Calculated properties

IrF₆(ads) on F-precovered Ir(211) with an F areal density of 11.0 × 10^14 cm⁻², surface cell area 1.09 nm²; r2SCAN+rVV10//rev-vdW-DF2 (remark: a rough estimate, and no saddle; the path's top lies elsewhere); energy barrier for the molecule to penetrate the adlayer, relative to the gas phase: 0.05 eV